With PBEsol+DMFT, we obtain for beta-MnB a largest lasting moment of a d shell in the paramagnet of 1.137 μB, a largest instantaneous moment of a d shell of 2.169 μB and a mass enhancement of the quasiparticles of 2.839.

With PBEsol+DMFT, we obtain for Li2RuBr6 (R-3) a largest lasting moment of a d shell in the paramagnet of 1.749 μB and a largest instantaneous moment of a d shell of 2.144 μB.

With PBEsol+DMFT, we obtain for WMnFeAl (F-43m) a largest lasting moment of a d shell in the paramagnet of 0.087 μB, a largest instantaneous moment of a d shell of 1.771 μB and a mass enhancement of the quasiparticles of 1.219.

With PBEsol+DMFT, we obtain for CsScMnCl6 (P312) (on the lattice of CsScMnBr6) a largest lasting moment of a d shell in the paramagnet of 4.898 μB and a largest instantaneous moment of a d shell of 4.908 μB.

Calculations on TaV2Si6 (C222) (under 7.5 GPa pressure) with PBEsol+DMFT yield a largest lasting moment of a d shell in the paramagnet of 0.199 μB, a largest instantaneous moment of a d shell of 1.825 μB and a mass enhancement of the quasiparticles of 1.149.

Calculations on Ta2NbW2Al4 (C2/m) with PBEsol+DMFT yield a largest lasting moment of a d shell in the paramagnet of 0.078 μB, a largest instantaneous moment of a d shell of 1.718 μB and a mass enhancement of the quasiparticles of 1.016.

Calculations on VCdI4 (C2/m) with PBEsol+DMFT yield a largest lasting moment of a d shell in the paramagnet of 3.028 μB and a largest instantaneous moment of a d shell of 3.123 μB.

Calculations on SrFe2Se6 (P-31m) (at 1.5 GPa) with PBEsol+DMFT (remark: doubtful: the cells may differ in a second way, such as a distortion that only some of them made, so their differences needn't come from the stated change) yield a largest lasting moment of a d shell in the paramagnet of 0.830 μB, a largest instantaneous moment of a d shell of 1.856 μB and a mass enhancement of the quasiparticles of 1.871.